DFT results

* Ba-doped Ta at 700 K: DFT-r2SCAN grain-boundary segregation free energy ΔG$_{seg}$ -1.589 eV, ΔE$_{seg}$ (deepest site) -1.712 eV, ΔV per solute atom 9.680 Å^3
* P21/c As2Se3(010) on F-43m ScNiBi(110): r²SCAN+rVV10 with HSE06 band edges valence band offset of As$_2$Se$_3$ with respect to ScNiBi -1.17 eV, conduction band offset of As$_2$Se$_3$ with respect to ScNiBi 0.59 eV
* HfMo$_2$(111) on top of Ta$_2$GaC(0001): r²SCAN+rVV10 ideal work of separation 6.24 J/m2, shortest interfacial contact distance 2.80 Å, contact potential difference Φ(HfMo$_2$) − Φ(Ta$_2$GaC) -0.34 eV
* P-4m2 AlInP2(001) [zincblende (100)] on Fm-3m BaS(100): r²SCAN+rVV10 ideal work of separation 0.66 J/m2, shortest interfacial contact distance 2.54 Å, interface dipole 1.39 eV
* RbI(100) on top of PbZrO$_3$(001): r²SCAN+rVV10 ideal work of separation 0.41 J/m2, shortest interfacial contact distance 2.82 Å, interface dipole 0.00 eV
* CoSi(111)/SrTa$_4$O$_{11}$(11$\bar{2}$0) contact: r²SCAN+rVV10 with HSE06 band edges (remark: this method failed a lab check: a barrier's change between two metals on one substrate) Φ$_{Bn}$ 1.17 eV, Φ$_{Bp}$ 3.75 eV
* hydrogen on an interstitial interface site of a NiGe(101) film on Ge(111), 1.79×10¹⁴ per cm²: DFT-HSE06 (remark: an idealized interface; the same calculation in r2SCAN failed its lab check) n-type Schottky barrier height 0.62 eV, p-type SBH 0.13 eV
* Al on GaAs(001): r²SCAN with HSE06 band edges (remark: this method failed a lab check: a barrier's change between two contacts on one III–V crystal; this method failed a lab check: a barrier's change between two nitrides or other such compounds on Si or Ge) Φ$_{Bn}$ 0.59 eV, Φ$_{Bp}$ 0.64 eV [experimental value: Al on GaAs: Schottky barrier for electrons = 0.8 eV (single crystal, (110) face, n-type, clean surface, internal photoemission), Schottky barrier for holes = 0.61 eV (thick diode, I-V)]
* LuSi on Si(001), with segregated Al: DFT-r2SCAN interfacial energy 1.09 J/m2
* Ti$_3$Al(0001) on top of ScAlN$_2$(100) [wurtzite (11-20)]: r²SCAN+rVV10 (remark: this method failed a lab check: work of separation) ideal work of separation 3.30 J/m2
* YRh$_2$/4H-SiC(000$\bar{1}$): r²SCAN with HSE06 band edges (remark: this method failed its lab check) Φ$_{Bn}$ 1.33 eV, Φ$_{Bp}$ 1.80 eV
* ZrN/BP(001): r²SCAN with HSE06 band edges (remark: this method failed a lab check: a barrier's change between two contacts on one III–V crystal; this method failed a lab check: a barrier's change between two nitrides or other such compounds on Si or Ge) Φ$_{Bn}$ 1.52 eV, Φ$_{Bp}$ 0.43 eV
* interface of β-(Al$_x$Ga$_{1-x}$)$_2$O$_3$ (x = 0.125) with β-(Al$_x$Ga$_{1-x}$)$_2$O$_3$ (x = 0.375) grown on β-Ga$_2$O$_3$($\bar{2}$01): a dielectric-dependent hybrid + SOC (remark: this method failed a lab check: barrier for holes) valence band offset of β-Al$_{0.25}$Ga$_{1.75}$O$_3$ with respect to β-Al$_{0.75}$Ga$_{1.25}$O$_3$ 0.083 eV
* AlInAs$_2$(100) [zincblende (110)] on top of CdSnAs$_2$(110): r²SCAN+rVV10 work of separation W$_{sep}$ 1.59 J/m2, shortest interfacial contact distance 2.43 Å, interface dipole 0.11 eV
* film of SrSb$_2$O$_6$(11$\bar{2}$0) on rhombohedral MoS$_2$(0001): r²SCAN+rVV10 with HSE06 band edges valence band offset of SrSb$_2$O$_6$ with respect to MoS$_2$ -2.90 eV, conduction band offset of SrSb$_2$O$_6$ with respect to MoS$_2$ 0.54 eV
* interface between Co(0001) and ThO$_2$(111) (fluorite type): r²SCAN+rVV10 (remark: this method failed a lab check: a work of adhesion's change between two substrates) ideal work of separation 1.25 J/m2, W$_{adh}$ (upper limit 2 × metal surface energy) 1.25 J/m2, equilibrium wetting angle θ$_{eq}$ 121 degrees
* BeSiN$_2$(010) on top of PbBr$_2$(100): r²SCAN+rVV10 ideal work of separation 0.55 J/m2, shortest interfacial contact distance 2.36 Å, interface dipole -0.14 eV
* TiAl(110)/ZnSe(100) contact: r²SCAN+rVV10 with HSE06 band edges (remark: this method failed a lab check: a barrier's change between two metals on one substrate) Φ$_{Bn}$ 0.97 eV, Φ$_{Bp}$ 1.37 eV
* CuAl$_2$(101) on top of SnS(100): r²SCAN+rVV10 (remark: this method failed a lab check: work of separation) ideal work of separation 0.71 J/m2
* Bi(0001) on Sc-ended ScB2(0001) (aluminium diboride structure): r²SCAN+rVV10 ideal work of separation 1.30 J/m2, equilibrium wetting angle θ$_{eq}$ 0 degrees, separation between the metal and substrate slabs 2.54 Å
* Ge in place of Ga at the interface of Pt(311) on GaN(10-10), 2.02×10¹⁴ per cm²: DFT-r2SCAN (remark: a lone dopant may differ; an idealized interface; this method failed its lab check on Si and Ge) relative energy (Ga site in bulk-like GaN vs. main interface site) 1.79 eV, substitutional impurity energy on the gallium site in the sixth atomic plane of GaN, referenced to the principal interface site 1.22 eV, relative energy ΔE at the substitutional Ga site in the third atomic layer of GaN (main interface site taken as zero) 0.49 eV, energy at the Ga site in the second atomic layer of GaN relative to the main interface site 0.13 eV, ΔE vs. main interface site (Ga site, GaN atomic layer 1) 0.00 eV
* Fm-3m ScS(100) on I41/amd Mg2NF(001): r²SCAN+rVV10 with HSE06 band edges (remark: this method failed a lab check: a barrier's change between two metals on one substrate) Φ$_{Bn}$ 0.96 eV, Φ$_{Bp}$ 2.71 eV
* LaZn/6H-SiC(0001): DFT-r2SCAN interfacial energy 1.44 J/m2
* LaOF(001) on top of ZrN(100): r²SCAN+rVV10 (remark: this method missed its lab check) out-of-plane static dielectric constant of the film 10.7